[r2SCAN+rVV10 with HSE06 band edges] ML BiOI contacted by In(101) (remark: this method failed a lab check: a barrier's change between two contacts, against spectra): φ_Bp = 2.468 eV
[r2SCAN+rVV10] Fm-3m MgS(100) on R-3m KErTe2(11-20): work of separation = 0.38 J/m², minimum distance across the interface d_min = 2.84 Å, dipole potential step across the interface = -0.31 eV
[r2SCAN+rVV10] tetragonal CoGa₃(001)/tetragonal AcOCl(001) (remark: this method failed a lab check: work of separation): work of separation = 0.64 J/m²
[HSE06 + spin-orbit coupling] CdₓMg₁₋ₓS (x = 0.75)/Zn₀.₃₁₂₅Cd₀.₆₈₇₅Se₀.₈₇₅Te₀.₁₂₅ heterojunction, pseudomorphic on InP(110): conduction band step from Cd₀.₇₅Mg₀.₂₅S to Zn₀.₃₁₂₅Cd₀.₆₈₇₅Se₀.₈₇₅Te₀.₁₂₅ = -0.101 eV, valence band step from Zn₀.₃₁₂₅Cd₀.₆₈₇₅Se₀.₈₇₅Te₀.₁₂₅ to Cd₀.₇₅Mg₀.₂₅S = -1.016 eV, theoretical bandgap of Cd₀.₇₅Mg₀.₂₅S = 2.492 eV, theoretical bandgap of Zn₀.₃₁₂₅Cd₀.₆₈₇₅Se₀.₈₇₅Te₀.₁₂₅ = 1.375 eV